Simulation summary

Task: estimate the scalar-relativistic Hartree-Fock result for the Lu–Hf pair (neutral atoms, isolated) (collision treated classically, repulsive wall only, lowest state found, as a function of relative translational energy) (remark: not checked against measurements).
Answer: cross section for momentum transfer at an energy of 100 eV 5.21 Å², cross section for momentum transfer at an energy of 300 eV 3.41 Å², cross section for momentum transfer at an energy of 1000 eV 2.05 Å² and cross section for momentum transfer at an energy of 3000 eV 1.22 Å²